Simulation summary

r2SCAN gives the (0 0 1) facet of CaCo4In6 [I-42m, #121] (4.8-Å-thick slab) a surface formation energy of 1.13 J m-2. r2SCAN+SOC predicts that the (1 1 0) facet of Mg5Pd [P4/mmm, #123] (9.1-Å-thick slab) (remark: doubtful: it includes the strain energy of another functional's geometry) has a surface formation energy of 0.89 J m-2. PET-MAD-S 1.6 (machine-learned potential) gives the (11-20) surface of Ca4Mg3 [R-3] (14.9 Å film) a surface formation energy of 0.64 J m-2. HSE06 gives the (1 1 0) facet of Mg5Rh4Pt [P4/mmm, #123] (4.4-Å-thick slab) (remark: doubtful: it includes the strain energy of another functional's geometry) a surface formation energy of 1.63 J m-2. PET-OMat-S (machine-learned potential) predicts that the (0 1 0) facet of Sc3RhCo2Ge3 [Amm2, #38] (16.6-Å-thick slab) has a surface formation energy of 1.78 J m-2. r2SCAN gives the (11-20) facet of Ga4BAs4Sb [R3m, #160] (5.9-Å-thick slab) a surface formation energy of 0.51 J m-2. PET-MAD-S 1.6+D3(BJ) (machine-learned potential) predicts that the (010) surface of Sr2ZnNBi [P21/m] (4.2 Å film) has a surface formation energy of 0.75 J m-2. PET-OMat-S (machine-learned potential) gives the (100) surface of La2NBi [P4/nmm] (7.2 Å film) a surface formation energy of 0.74 J m-2.